rev-vdW-DF2//r2SCAN+rVV10 predicts that HfBr4 adsorbed on the α-cristobalite SiO2 (101) surface (4.9 single silanols nm⁻²) (adsorbed as the whole molecule, 0.61 per square nanometre) (remark: the same calculation in r2SCAN+rVV10 missed its lab check) has an adsorption energy (negative if bound) of -0.84 eV.

rev-vdW-DF2//r2SCAN+rVV10 gives HNMe2 adsorbed on bare α-Al2O3(0001) (coverage 0.73 per nm², intact) an adsorption energy (negative if bound) of -2.02 eV.

RPBE-D3//r2SCAN+rVV10 gives F2 adsorbed on hydroxylated monoclinic HfO2(-111), with 2.3 terminal OH, 2.3 bridging OH and 2.3 H2O per nm² (coverage 0.76 per nm², intact) (remark: not checked against measurements; at best metastable, as a reacted form is lower in r2SCAN+rVV10) an adsorption energy (negative if bound) of -0.30 eV.

RPBE-D3//r2SCAN+rVV10 gives atomic H adsorbed on hydroxylated β-Ga2O3(010), with 5.8 terminal OH and 5.8 bridging OH per nm² (coverage of 0.73 nm⁻²) (remark: not checked against measurements; a self-trapped state could be lower; the gap nearly closes, so it's sensitive to the cell and method) an adsorption energy (negative if bound) of -1.64 eV and an adsorption energy (against half a free H2 molecule) of 0.65 eV.

RPBE-D3//r2SCAN+rVV10 predicts that atomic S adsorbed on Si0.5Ge0.5(100)-(2×1), with one H on each dimer atom (coverage 0.82 per nm²) (remark: not checked against measurements; one random arrangement of the alloy; a bond of the surface opens) has an adsorption energy (negative if bound) of -4.15 eV.

RPBE-D3//r2SCAN+rVV10 gives benzene adsorbed on β-Si3N4(0001) with 6.0 F and 6.0 NH per nm² (adsorbed as the whole molecule, 0.67 per square nanometre) (remark: not checked against measurements) an adsorption energy (negative if bound) of -0.41 eV.

vdW-DF2 predicts that atomic Cl adsorbed on bare NiSi(010), in the setting Pnma, whose b is the shortest axis (coverage of 0.89 nm⁻²) (remark: not checked against measurements; the thin slab distorts; the surface is metastable, as it has a lower form) has an adsorption energy (negative if bound) of -3.26 eV and an adsorption energy (against half a free Cl2 molecule) of -2.13 eV.

rev-vdW-DF2 gives methanol on clean Rh(111) (adsorbed as the whole molecule, 1.01 per square nanometre) (remark: the same calculation in r2SCAN+rVV10 missed its lab check) an adsorption energy (negative if bound) of -0.66 eV.

r2SCAN+rVV10 gives tricarbonyl(1,3-cyclohexadiene)ruthenium adsorbed on TiN(111), with a full layer of O in the places of the next N (adsorbed as the whole molecule, 1.08 per square nanometre) (remark: not checked against measurements; an idealized termination) an adsorption energy (negative if bound) of -0.63 eV.

HSE06-D3//r2SCAN+rVV10 gives atomic H on Cl/Si(111) with a single Cl bonded to each top Si atom (coverage of 0.87 nm⁻²) (remark: not checked against measurements; at best metastable, as a reacted form is lower in r2SCAN+rVV10; a bond of the surface opens) an adsorption energy (negative if bound) of -0.45 eV and an adsorption energy (against half a free H2 molecule) of 1.81 eV.

optB88-vdW//rev-vdW-DF2 gives HCOOH adsorbed on Mo(110) precovered with 5.3 Cl per nm² (1.12 nm² cell) (remark: the same calculation in rev-vdW-DF2 missed its lab check on clean surfaces; the layer rearranges into a higher form than its reference, and a lower one may exist) an adsorption energy (negative if bound) of -1.06 eV and a change in adsorption energy from the clean surface (positive if weaker) of 0.66 eV.

rev-vdW-DF2 predicts that NH3 on O-precovered Ru(0001) (11.8 O/nm²) (cell cross-section 1.02 nm^2) (remark: this method missed its lab check on clean surfaces) has an adsorption energy (negative if bound) of -1.66 eV and a change in adsorption energy from the clean surface (positive if weaker) of -0.48 eV.

optB88-vdW//rev-vdW-DF2 predicts that cyclo[CH(SiCl3)CHCHCHCH] adsorbed on Si-terminated hexagonal MoSi2(10-11) (remark: the same calculation in rev-vdW-DF2 missed its lab check) has an adsorption energy (negative if bound) of -1.45 eV and a formation energy (against HCl(g), SiH4(g), CH4(g) and H2(g)) of 1.87 eV.

vdW-DF2 gives HBr on the bare iridium (111) surface (adsorbed as the whole molecule, 0.98 per square nanometre) (remark: the same calculation in r2SCAN+rVV10 missed its lab check; at best metastable, as a reacted form is lower in r2SCAN+rVV10) an adsorption energy (negative if bound) of -0.21 eV.

rev-vdW-DF2 gives C2H2 adsorbed on Si-terminated C54-TiSi2(111) (remark: this method missed its lab check) an adsorption energy (negative if bound) of -2.47 eV and a formation energy (against CH4(g) and H2(g)) of 2.04 eV.

rev-vdW-DF2//r2SCAN+rVV10 gives Br2 adsorbed on bare anatase TiO2(101) (coverage 0.86 per nm², intact) (remark: not checked against measurements) an adsorption energy (negative if bound) of -0.42 eV.